When magnesium palladium platinum boride (MgPd$_{2}$PtB) (P4/mmm) is calculated with r2SCAN, the energy of formation is -0.51 eV per atom.
We ran r2SCAN on Mn$_{2}$MoAl intermetallic (Fm$\bar{3}$m) and found that its reflectance (450 nm) is 50 %, its reflectance (550 nm) is 51 %, its reflectance (633 nm) is 47 % and its reflectance (650 nm) is 48 %.
When silver copper fluoride (Ag$_{2}$CuF$_{4}$) (C2/m) is calculated with HSE06, the sizes of the largest moments within atomic spheres (Cu) is 0.80 μB.
When copper cadmium vanadium oxide (CuCd$_{2}$V$_{2}$O$_{8}$) (P$\bar{1}$) is calculated with r2SCAN, the nearest neighbours (V–O) is 1.69 Å, the nearest neighbours (Cu–O) is 1.90 Å and the nearest neighbours (Cd–O) is 2.19 Å.
We ran r2SCAN on rubidium potassium copper fluoride (Rb$_{3}$KCu$_{2}$F$_{9}$) (P$\bar{3}$m1) and found that its hole mass (in the ab plane) is 39 m_e.
We ran r2SCAN on Sr$_{2}$MgAg$_{16}$ intermetallic (R3m) and found that its resistivity times mean free path along worst axis is 16.7 ×10⁻¹⁶ Ω m².
When Y$_{6}$Pd$_{5}$Ga intermetallic (Cmmm) is calculated with r2SCAN, the unscreened plasma energy of free electrons is 4.23 eV, the least unscreened plasma energy over polarisations is 3.88 eV, the lowest plasmon is 11.41 eV, the plasmonic quality −ε1/ε2 at 633 nm is 0.53, the sunlight absorbed by an opaque piece is 40 % and the daylight through a 10 nm film is 50 %.
When Cu4ScS4 (I-42m) is calculated with r2SCAN, the states at the Fermi level is 0.64 per eV per atom.
We ran r2SCAN on Sm2US5 (Pnma) (remark: 4f levels left out) and found that its calculated band gap is 0.23 eV.
We ran r²SCAN+rVV10 on rubidium cerium copper chloride (Rb$_{2}$CeCuCl$_{8}$) (P$\bar{1}$) and found that its distance to the next valence band of its spin is 0.09 eV.
When C12H16BrFN2Pd (P-1) is calculated with r²SCAN+SOC, the valence spin splitting is 0.00 meV, the valence spin splitting coefficient α is 0.00 eV Å, the conduction spin splitting is 0.00 meV and the conduction spin splitting coefficient α is 0.00 eV Å.
We ran r²SCAN+rVV10 shifted to the HSE06 gap on C$_{8}$H$_{10}$FN$_{3}$O$_{5}$ (P2$_{1}$) and found that its onset of direct absorption at 1 per μm is 4.57 eV, its calculated onset above band gap is 0.01 eV, its onset of direct absorption at 10 per μm is 4.70 eV, its direct absorption at 589 nm is 0.00 per μm and its efficiency of an ideal solar cell 0.5 μm thick by direct absorption is 0.0 %.
We ran r2SCAN on Pd$_{8}$GeBi$_{2}$ (C2/m) and found that its absorption of a small sphere in water (400 to 700 nm) is 19 μm²/μm³ and its absorption of a small sphere in water (700 to 1350 nm) is 4.6 μm²/μm³.
We ran r²SCAN+U on pyrochlore manganese pyroantimonate and found that its largest spin moment within a sphere is 4.31 μB and its best other order less best altermagnet is -0.7 meV per magnetic atom.
We ran r2SCAN on W3Mo13 (Amm2) and found that its absorption of a small sphere in water (400 to 700 nm) is 9.0 μm²/μm³ and its absorption of a small sphere in water (700 to 1350 nm) is 4.8 μm²/μm³.
When thallium vanadium oxide (TlV$_{4}$O$_{10}$) (P$\bar{1}$) is calculated with r²SCAN+U, the elastic constant (C45) is -2.1 GPa, the elastic constant (C46) is 0.1 GPa and the elastic constant (C56) is 1.2 GPa.